Calculated properties

Within r2SCAN+rVV10, LaMnSbTe [Pmmn] is found to have a volume of 30 Å³/atom.
Within r2SCAN+rVV10, Sn2MoO4 [#55] is found to have a crystallographic density Dx of 6.25 g/cm3, an energy above the lowest-energy combination of other phases of 56 meV per atom and an atomisation energy per atom of 5.18 eV atom⁻¹.